DFT results

KAuBr4 (P21/c) was studied in r2SCAN+rVV10, where its hole mass (along c) equals 1.6 m_e, its hole mass (along b) equals 2.6 m_e and its hole mass (normal to the bc plane) equals 35 m_e.